Computed values

scalar-relativistic MP2 gives an isolated Zr⁰–Hg⁰ atom pair (lowest electronic state found, unrestricted calculation) (remark: unlike r2SCAN's) a 2M_S at R = 1 Å of 2 and a 2M_S at R = 2.8 Å of 2.